DFT results

r2SCAN predicts that Ca2AlTaO6 (space group P21/c, monoclinic) (remark: doubtful) has a reciprocal of the direction-averaged inverse hole effective mass of 3.570 mₑ.
r2SCAN predicts that MgSn3O4 (space group I4mm) (remark: doubtful: differences from other cells or methods may come from unequal k-meshes, smearings or other settings) has a reciprocal of the direction-averaged inverse hole effective mass of 0.950 mₑ.
revTPSS gives Cs2HOCl (space group P21/m) (remark: doubtful) a reciprocal of the direction-averaged inverse hole effective mass of 4.427 mₑ.
PBEsol gives Sr2PdO4 (space group Pbam) (remark: doubtful) a reciprocal of the direction-averaged inverse hole effective mass of 1.592 mₑ.
PBEsol+D3(BJ) gives Sn3S4Se2 (space group C2/m, monoclinic) a reciprocal of the direction-averaged inverse hole effective mass of 0.454 mₑ.
r2SCAN predicts that Sr4LiAg3Te4F4 (space group I-42m, tetragonal) (remark: doubtful) has a reciprocal of the direction-averaged inverse hole effective mass of 0.553 mₑ.
mTASK gives silicon dioxide (SiO2) (space group P1, triclinic) (remark: doubtful) a reciprocal of the direction-averaged inverse hole effective mass of 4.371 mₑ.
LDA predicts that ScTlGeCl6 (space group P312, trigonal) has a reciprocal of the direction-averaged inverse hole effective mass of 3.383 mₑ.
HSE06 predicts that Sr2ZrPbO6 (space group R3, rhombohedral) has a reciprocal of the direction-averaged inverse hole effective mass of 0.960 mₑ and a highest zone-center phonon frequency of the computed cell of 750.8 cm-1.
r2SCAN gives Pt2OCl2 (space group I41/amd) a reciprocal of the direction-averaged inverse hole effective mass of 1.614 mₑ.
r2SCAN gives Ba3SiS5 (space group P-43m) (remark: doubtful) a reciprocal of the direction-averaged inverse hole effective mass of 1.046 mₑ.
PBEsol predicts that BaO3 (space group Aea2) has a reciprocal of the direction-averaged inverse hole effective mass of 2.300 mₑ, a G_H of 17.93 GPa, an aggregate Young's modulus Y (VRH) of 48.43 GPa, a Poisson's ratio ν_H in the Hill approximation of 0.350, a longitudinal wave velocity of the polycrystalline aggregate of 4.066 km/s and a transverse wave speed c_T in a polycrystalline solid of 1.951 km/s.
PBEsol gives RbKMn2Cl6 (space group Cmmm) (remark: doubtful) a reciprocal of the direction-averaged inverse hole effective mass of 0.587 mₑ.
GAM predicts that CdGa2HfO6 (space group P-3m1) (remark: doubtful) has a reciprocal of the direction-averaged inverse hole effective mass of 2.356 mₑ.
PBEsol predicts that lanthanum scandate (LaScO3) (space group P21/m, monoclinic) (remark: doubtful) has a reciprocal of the direction-averaged inverse hole effective mass of 2.203 mₑ.
r2SCAN predicts that CaMg2AsP (space group Cmmm) (remark: doubtful) has a reciprocal of the direction-averaged inverse hole effective mass of 0.441 mₑ.
WC predicts that Cd4AtCl7 (space group P1, triclinic) (remark: doubtful) has a reciprocal of the direction-averaged inverse hole effective mass of 1.800 mₑ.
r2SCAN gives Zn4AsP7 (space group P1, triclinic) a reciprocal of the direction-averaged inverse hole effective mass of 0.444 mₑ, an optical transition energy (median) of 4.720 eV and a ΔE_mix vs. Pna21 ZnP2 and Pna21 ZnAs2 of 11.25 meV atom⁻¹.
r2SCAN-L gives Mg2CdZn2Se5 (space group I-4m2, tetragonal) a reciprocal of the direction-averaged inverse hole effective mass of 0.449 mₑ.
WC gives Cs4TeHI (space group I4mm, tetragonal) (remark: doubtful) a reciprocal of the direction-averaged inverse hole effective mass of 1.327 mₑ.
vdW-DF-cx gives BaPdO3 (space group P63mc, hexagonal) (remark: doubtful) a reciprocal of the direction-averaged inverse hole effective mass of 3.242 mₑ.
TASK gives MgTl2SiTeSe3 (space group Cm) a reciprocal of the direction-averaged inverse hole effective mass of 0.673 mₑ.
rSCAN predicts that Zr3Pd4Sb2As2 (space group I-42m, tetragonal) has a reciprocal of the direction-averaged inverse hole effective mass of 0.398 mₑ.
PBEsol gives CsRbAu2O2 (space group Immm, orthorhombic) (remark: doubtful) a reciprocal of the direction-averaged inverse hole effective mass of 4.748 mₑ.